DFT results

Formula, Space group, Case, Method, Remark, Result
PbNb2O6, #12, -, evGW0@r2SCAN, -, calculated smallest direct gap 4.728 eV
MgCd3S4, P3m1, -1.5% uniaxial strain along [0001], r²SCAN, -, "energy relative to the unstrained cell 1.099 meV/atom; uniaxial stress, positive in tension -0.933 GPa"
CaCo3SnGe, #187, at the lattice parameters of CaRh3SnGe, GGA-PBEsol, -, mean distance to the nearest neighbour 2.617 Å; mean distance from the Co site to its 8 nearest neighbours 2.696 Å
TaW, #25, -, r²SCAN, "doubtful: the average over energy may be far from the value at the Fermi level itself, and can even change the other way", density of states within about 0.2 eV of the Fermi level 0.861 states/eV per atom